Formula & Symmetry & Case & Functional & Remark & Highest Γ-point phonon frequency [cm⁻¹] \\
\hline
AlB$_{3}$N$_{4}$ & P-4m2 & at 3 GPa & r2SCAN & without LO-TO splitting & 1193 \\
TiRh$_{2}$Zn & P4/mmm & - & PBEsol & without LO-TO splitting & 291 \\
LiIn$_{3}$As$_{2}$Te$_{2}$ & P-4m2 & - & PET-OMat-S (machine-learned potential) & without LO-TO splitting & 309 \\
K2NaInI4 & P2/m & +1.5% uniaxial strain along [010], other dimensions held & PBEsol & without LO-TO splitting & 129 \\
InSbSeTe$_{2}$ & C2/m & +1% uniaxial strain along [010] & r²SCAN+D3(BJ) & without LO-TO splitting & 184 \\
Cd$_{3}$MoN$_{4}$ & Pmn2$_{1}$ & - & PET-OMat-S (machine-learned potential) & without LO-TO splitting & 817 \\
NaHgSbO$_{4}$ & I-4 & - & r2SCAN & without LO-TO splitting & 719 \\
TaNbAsP & Pc & - & SOGGA & without LO-TO splitting & 388 \\
NbRuCo$_{2}$ & P4/mmm & +4.5% shear strain between [001] and [110] & PBEsol & without LO-TO splitting & 256 \\
L10 VPt & - & +3% biaxial strain in the (100) plane & PBEsol & without LO-TO splitting & 189 \\
Sb$_{3}$Se$_{2}$ & R-3m & on the lattice of Sb3Te2 & PET-OMAD-S (machine-learned potential) & doubtful: it relaxed to a cell whose proportions differ from the given one's by over 8%; without LO-TO splitting & 156 \\
BaLaAuTe$_{3}$ & Cmcm & - & MACE-MPA-0 (machine-learned potential) & without LO-TO splitting & 129 \\
Ta2Nb3W & R-3m & - & r2SCAN & without LO-TO splitting & 358 \\
ordered Cs$_{0.5}$K$_{0.5}$MgSb$_{0.25}$As$_{0.75}$ & I4mm & +1.5% biaxial strain in the (001) plane, other dimensions held & PET-OMAD-S (machine-learned potential) & without LO-TO splitting & 295 \\
beta-lead(II) oxide & Pbcm & +1% biaxial strain in the (100) plane, other dimensions held & r²SCAN+rVV10 & without LO-TO splitting & 446 \\
LaBi$_{2}$O$_{4}$Br & P4/mmm & - & PBEsol & without LO-TO splitting & 501 \\
CoSnF6 & R-3 & - & r2SCAN & without LO-TO splitting & 600 \\
AlNi2In & P63/mmc & - & SevenNet-0 (machine-learned potential) & without LO-TO splitting & 302 \\
ordered LiSe$_{0.75}$S$_{0.25}$ & P3m1 & +3.6% shear strain between [0001] and [11-20] & r2SCAN & without LO-TO splitting & 357 \\
CsRbWF$_{6}$ & P3m1 & - & PET-MAD-S 1.6 (machine-learned potential) & without LO-TO splitting & 595 \\
Sc$_{2}$AuCuGe$_{2}$ & P3m1 & - & PET-OMAD-S (machine-learned potential) & without LO-TO splitting & 267 \\
ZrHfGe2O8 & Immm & at 5 GPa & SG4 & without LO-TO splitting & 818 \\
CsCaLaCl$_{6}$ & P312 & on the lattice of CsCaLaBr6 & r2SCAN & without LO-TO splitting & 228 \\
TiSi2-type RuAl$_{2}$ & - & -1% biaxial strain in the (001) plane & PET-MAD-S 1.6 (machine-learned potential) & without LO-TO splitting & 470 \\